Task: estimate the PBEsol on HSE06 geometries result for a rhodium atom occupying a silicon lattice site in 3C-carborundum in F-43m (3C polytype, charge -1, spin 1, about Cs symmetry, nucleus: C with 3 Si at 1.84 to 1.87 Å and 1 Rh at 2.02 Å, 2.02 Å from the atom with the most spin, the lower in isotropic coupling's size of 2 such) (remark: the ground state is unsure).
Answer: isotropic ¹³C hyperfine coupling constant -0.03 MHz, b(¹³C) (where A∥ = a + 2b) 3.15 MHz and Voronoi spin population of the atom 0.082 electrons